DFT results

HSE06+D3 run on Zr2TiPtS8 (space group No. 10) finished: smallest first-neighbour distance of titanium = 2.450 Å, distance from titanium to the furthest atom in its first coordination sphere = 2.456 Å
HSE06 run on Hf2ZrTiO8 (space group C2/m) finished: smallest first-neighbour distance of titanium = 1.965 Å, distance from titanium to the furthest atom in its first coordination sphere = 2.005 Å
r²SCAN run on TiPdAu6 (space group No. 12) finished: smallest first-neighbour distance of titanium = 2.842 Å, distance from titanium to the furthest atom in its first coordination sphere = 2.893 Å
PBEsol run on tetragonal barium titanate, +1.2% uniaxial strain along [110] (remark: doubtful) finished: smallest first-neighbour distance of titanium = 1.856 Å, distance from titanium to the furthest atom in its first coordination sphere = 2.154 Å
HSE06+D3 run on titanium trisulfide (space group No. 11) finished: smallest first-neighbour distance of titanium = 2.439 Å, distance from titanium to the furthest atom in its first coordination sphere = 2.631 Å
r²SCAN run on Ti2Al2C3 (space group C2/m) finished: smallest first-neighbour distance of titanium = 2.075 Å, distance from titanium to the furthest atom in its first coordination sphere = 2.188 Å
r²SCAN run on Ti2W5 (space group No. 12) finished: smallest first-neighbour distance of titanium = 2.743 Å, distance from titanium to the furthest atom in its first coordination sphere = 3.205 Å
rVV10 run on Ti2NbMoSe8 (space group Cm) finished: smallest first-neighbour distance of titanium = 2.583 Å, distance from titanium to the furthest atom in its first coordination sphere = 2.640 Å
r²SCAN run on TiRh2Al5 (space group No. 8) finished: smallest first-neighbour distance of titanium = 2.680 Å, distance from titanium to the furthest atom in its first coordination sphere = 3.369 Å
r2SCAN+rVV10 run on TiMnTe4 (space group No. 12) finished: smallest first-neighbour distance of titanium = 2.749 Å, distance from titanium to the furthest atom in its first coordination sphere = 2.764 Å
r2SCAN+D3(BJ) run on Ti2Sn3S5Se5 (space group No. 8) finished: smallest first-neighbour distance of titanium = 2.333 Å, distance from titanium to the furthest atom in its first coordination sphere = 2.705 Å
rev-vdW-DF2 run on TiMn2S6 (space group No. 12) finished: smallest first-neighbour distance of titanium = 2.410 Å, distance from titanium to the furthest atom in its first coordination sphere = 2.410 Å